At the WC level, hexagonal diamond silicon (P63/mmc) (remark: doubtful: it includes the strain energy of another functional's geometry) shows an energy relative to the diamond structure of 9.81 meV/atom.

According to PET-OMat-S (machine-learned potential), Ge (I4/mmm) (started as I4/mmm) has an energy relative to the diamond structure of 339.1 meV/atom.

According to WC, Sn (P63/mmc) (remark: doubtful: it includes the strain energy of another functional's geometry) has an energy relative to the diamond structure of 6.62 meV/atom.